First-principles data

* NHNH adsorbate on Ru(10-15): detailed balance with unit sticking on r²SCAN+rVV10//rev-vdW-DF2 (remark: the same calculation in rev-vdW-DF2 missed its lab check on binding energies) log10 k$_{des}$ (s⁻¹) at 200 °C -18.6, log10 k$_{des}$ (s⁻¹) at 300 °C -12.3, log10 k$_{des}$ (s⁻¹) at 400 °C -7.9
* Al(CH$_{3}$CH(CH$_{2}$)CH$_{3}$)2Cl adsorbed on the Al-terminated Al$_{3}$Ti(110) surface: detailed balance with unit sticking on r²SCAN+rVV10//rev-vdW-DF2 (remark: the same calculation in rev-vdW-DF2 missed its lab check on binding energies; some starts fell apart, so it may be short-lived) log10 k$_{des}$ (s⁻¹) at 200 °C 2.5, log10 k$_{des}$ (s⁻¹) at 300 °C 5.3, log10 k$_{des}$ (s⁻¹) at 400 °C 7.3
* HF adsorbed on Ir(211): detailed balance with unit sticking on r²SCAN+rVV10//rev-vdW-DF2 (remark: the same calculation in rev-vdW-DF2 missed its lab check on binding energies) log10 k$_{des}$ (s⁻¹) at 200 °C 10.1, log10 k$_{des}$ (s⁻¹) at 300 °C 10.7, log10 k$_{des}$ (s⁻¹) at 400 °C 11.1
* MoO$_{2}$I/Mo$_{5}$Si$_{3}$(110) (Si-terminated): detailed balance with unit sticking on r²SCAN+rVV10//rev-vdW-DF2 (remark: the same calculation in rev-vdW-DF2 missed its lab check on binding energies) log10 k$_{des}$ (s⁻¹) at 200 °C -31.0, log10 k$_{des}$ (s⁻¹) at 300 °C -22.2, log10 k$_{des}$ (s⁻¹) at 400 °C -16.1
* WO$_{2}$Br$_{2}$ adsorbate on W(110): detailed balance with unit sticking on optB88-vdW//rev-vdW-DF2 (remark: the same calculation in rev-vdW-DF2 missed its lab check on binding energies; a bond is so stretched that an adsorbate may be little more than its pieces) log10 k$_{des}$ (s⁻¹) at 200 °C -30.8, log10 k$_{des}$ (s⁻¹) at 300 °C -22.3, log10 k$_{des}$ (s⁻¹) at 400 °C -16.4
* HCHO on the silicon-terminated PtSi(011) surface, Miller index referred to axes b < a < c: detailed balance with unit sticking on RPBE//rev-vdW-DF2 (remark: the same calculation in rev-vdW-DF2 missed its lab check on binding energies) log10 k$_{des}$ (s⁻¹) at 200 °C 2.2, log10 k$_{des}$ (s⁻¹) at 300 °C 4.8, log10 k$_{des}$ (s⁻¹) at 400 °C 6.6
* C$_{2}$H$_{4}$ adsorbate on Pt(111): detailed balance with unit sticking on rev-vdW-DF2 (remark: this method missed its lab check on binding energies) log10 k$_{des}$ (s⁻¹) at 200 °C 1.7, log10 k$_{des}$ (s⁻¹) at 300 °C 4.3, log10 k$_{des}$ (s⁻¹) at 400 °C 6.1
* CH$_{3}$NH$_{2}$ adsorbed on the (010) surface of ScSi with mixed Sc/Si termination (lattice parameters c < a < b): detailed balance with unit sticking on optB88-vdW//rev-vdW-DF2 (remark: the same calculation in rev-vdW-DF2 missed its lab check on binding energies; the program warned about an electronic state) log10 k$_{des}$ (s⁻¹) at 200 °C 3.9, log10 k$_{des}$ (s⁻¹) at 300 °C 6.0, log10 k$_{des}$ (s⁻¹) at 400 °C 7.4
* MoOBr$_{4}$/Mo$_{3}$Si(110) (Si-terminated): detailed balance with unit sticking on optB88-vdW//rev-vdW-DF2 (remark: the same calculation in rev-vdW-DF2 missed its lab check on binding energies) log10 k$_{des}$ (s⁻¹) at 200 °C -21.6, log10 k$_{des}$ (s⁻¹) at 300 °C -14.7, log10 k$_{des}$ (s⁻¹) at 400 °C -9.9
* HCN adsorbate on Co(0001): detailed balance with unit sticking on r²SCAN+rVV10//rev-vdW-DF2 (remark: the same calculation in rev-vdW-DF2 missed its lab check on binding energies) log10 k$_{des}$ (s⁻¹) at 200 °C -4.9, log10 k$_{des}$ (s⁻¹) at 300 °C -1.1, log10 k$_{des}$ (s⁻¹) at 400 °C 1.5
* Al(CH3)2Cl adsorbed on Cu(111): detailed balance with unit sticking on optB88-vdW//rev-vdW-DF2 (remark: the same calculation in rev-vdW-DF2 missed its lab check on binding energies) log10 k$_{des}$ (s⁻¹) at 200 °C 6.1, log10 k$_{des}$ (s⁻¹) at 300 °C 7.9, log10 k$_{des}$ (s⁻¹) at 400 °C 9.2
* CO adsorbed on Al/Ir-terminated IrAl(110): detailed balance with unit sticking on RPBE//rev-vdW-DF2 (remark: the same calculation in rev-vdW-DF2 missed its lab check on binding energies) log10 k$_{des}$ (s⁻¹) at 200 °C -3.1, log10 k$_{des}$ (s⁻¹) at 300 °C 0.2, log10 k$_{des}$ (s⁻¹) at 400 °C 2.5